## SiTeS in C2/m
HSE06 hybrid DFT results
calculated min. direct gap: 2.32 eV

## Ba2CaIrO6 in Fm-3m
r2SCAN meta-GGA results
D_calc: 6.83 g/cm3
E_compound − E_competing phases: -97 meV/atom
cohesive energy: 5.41 eV per atom